DFT results

Calculations on tetragonal Zr₃SnO₈ [I-42m] with r²SCAN (remark: doubtful: the cell and its end members may not have kept one structure) yield an alloy formation enthalpy from the P42/nmc parent compounds ZrO₂ and SnO₂ of -10.97 meV/atom.
With PBE0, we obtain for tetragonal ZrSn₃O₈ [I-42m] (remark: doubtful: it includes the strain energy of another functional's geometry) an alloy formation enthalpy from the P42/nmc parent compounds ZrO₂ and SnO₂ of -7.762 meV/atom.